Calculated properties

When the (100) surface of In2Au3Pt (space group C2/m) (12.7 Å thick film) is calculated with r2SCAN, the surface energy is 0.92 J/m2. We ran BEEF-vdW on a neutral manganese-on-lanthanum antisite (Mn(La)) in MnLaGe (space group P4/nmm) (24-atom supercell, elemental reference states) (remark: doubtful: it includes the strain energy of another functional's geometry) and found that its formation energy is 1.39 eV. We ran PBEsol on europium incorporated on the strontium sublattice (Eu(Sr)) in PtSrBa3 (space group R-3m) (sublattice concentration 1/7) (remark: doubtful) and found that its density of states within about 0.4 eV of the Fermi level is 0.854 states/eV per atom. When the (001) surface of RbTlAu2I4 (space group I222) (8.7 Å film) is calculated with PBEsol, the electron affinity is 3.34 eV. We ran optB88-vdW on yttrium incorporated on the strontium sublattice (Y(Sr)) (12-fold site) in strontium pyrotantalate (Sr2Ta2O7) (space group Cmcm) (sublattice concentration 1/8) (remark: doubtful: it includes the strain energy of another functional's geometry) and found that its substitution energy is 0.71 eV. We ran LDA on the (100) surface of ordered Mg0.4Cd0.2Zn0.4Te (space group I-4m2) (8.9 Å thick film) (remark: doubtful: it includes the strain energy of another functional's geometry) and found that its surface energy is 0.38 J/m2. We ran r2SCAN on a neutral silicon vacancy (V(Si)) (next to 3 Zn) in ZnCuLa2Si2 (space group P-6m2) (24-atom supercell, elemental reference states) and found that its formation energy is 2.49 eV. When a sheet of Bi4Sb2S2Te7 is calculated with PBEsol (remark: doubtful), the ionization potential is 5.36 eV. We ran r2SCAN on arsenic incorporated on the antimony sublattice (As(Sb)) (next to 2 Sb and 4 Sn) in SnSb3 (space group Pmm2) (sublattice concentration 1/24) (remark: doubtful: the cells may differ in a second way, such as a distortion that only some of them made, so their differences needn't come from the stated change) and found that its density of states within about 0.4 eV of the Fermi level is 0.430 states/eV per atom. We ran PBEsol on a neutral Se vacancy (site 1 of 5) in MgZn5SSe5 (space group Cm) (36-atom cell, from the pure elements) and found that its formation energy is 3.45 eV. We ran r²SCAN+D3(BJ) on a neutral yttrium vacancy (V(Y)) (site 2 of 2) in GaSc2Y2N5 (space group R3m) (30-atom supercell, elemental reference states) and found that its formation energy is 9.39 eV. When TiAgLiK2S4 (space group P1) is calculated with HSE06, the median energy of the optical transitions is 6.314 eV. We ran PET-OMat-S (machine-learned potential) on GaCuTi4N2 (space group P-6m2) (remark: without LO-TO splitting) and found that its highest zone-center phonon is 597 cm-1. When Ta2PdS4Se2 (space group C2/m) is calculated with rev-vdW-DF2, the density of states within about 0.4 eV of the Fermi level is 0.156 states/eV per atom. We ran PBEsol on Al2GaPdIr2Ta3 (space group Amm2) and found that its density of states within about 0.4 eV of the Fermi level is 0.500 states/eV per atom. We ran PBEsol on the (110) surface of AlCoY2 (space group P4/mmm) (9.6 Å thick film) and found that its work function is 3.41 eV. We ran PBEsol on the (100) surface of YCaSe2F (space group P4/nmm) (4.0 Å thick film) and found that its surface energy is 0.52 J/m2. When Ge2Si5C (space group P3m1) is calculated with r2SCAN, the lattice constant a is 3.716 Å and the lattice constant c is 12.28 Å. When the (100) surface of Pt3CoFe4 (space group I4/mmm) (3.8 Å thick film) is calculated with PBEsol, the calculated band gap is 0.00 eV. When boron incorporated on the carbon sublattice (B(C)) (next to 3 Hf, 2 Nb and 1 Ta) in NbTa2Hf3C6 (space group P-1) (sublattice concentration 1/12) is calculated with rev-vdW-DF2 (remark: doubtful: it includes the strain energy of another functional's geometry), the substitution energy is 0.65 eV. When CdHgS2 (space group R-3m) is calculated with HSEsol, the calculated smallest direct gap is 1.745 eV. We ran OFR2 on a neutral niobium vacancy (V(Nb)) (next to 1 C and 5 N) in NbTiCN (space group P4mm) (32-atom supercell, elemental reference states) (remark: doubtful: it includes the strain energy of another functional's geometry) and found that its formation energy is 2.50 eV. We ran HSE06 on the (101) surface of Fe2EuP2 (space group I4/mmm) (3.5 Å thick film) (remark: doubtful) and found that its work function is 4.57 eV. We ran r2SCAN on a neutral N vacancy in InGaNAs (space group Pmm2) (32-atom cell) and found that its density of states within about 0.4 eV of the Fermi level is 0.179 states/eV per atom.